| formula | space group | method | result | experiment |
|---|---|---|---|---|
| InReO5 | I-4 | r²SCAN | density 5.75 g/cm³; cohesive energy 5.12 eV/atom | - |
| Bi8Te3 | No. 166 | r²SCAN+D4 | density 8.75 g/cm³; energy above competing phases 6 meV/atom; states at Fermi level 0.05 per eV per atom | - |
| Ag2AlInTe4 | No. 82 | r²SCAN+rVV10 | density 5.66 g/cm³; energy above competing phases 0 meV/atom; cohesive energy 3.20 eV/atom | - |
| costibite (CoSSb) | - | r²SCAN | density 6.91 g/cm³; energy above competing phases 11 meV/atom; cohesive energy 3.74 eV/atom | density 6.89 g/cm³ (costibite, calculated from X-ray cell) |
| Cs3Ni2Te4Tl | No. 63 | r²SCAN | density 5.77 g/cm³; energy above competing phases 48 meV/atom; cohesive energy 2.94 eV/atom | - |
| CFPa2 | No. 166 | r²SCAN+rVV10 | density 12.80 g/cm³; energy above competing phases 155 meV/atom; cohesive energy 7.02 eV/atom; states at Fermi level 0.96 per eV per atom | - |
| B6NaSi | No. 64 | r²SCAN+rVV10 | density 2.59 g/cm³; energy above competing phases 10 meV/atom; cohesive energy 5.55 eV/atom | - |
| Cs4Ge2PbSn | No. 82 | r²SCAN+rVV10 | density 5.02 g/cm³; energy above competing phases 4 meV/atom; cohesive energy 2.60 eV/atom | - |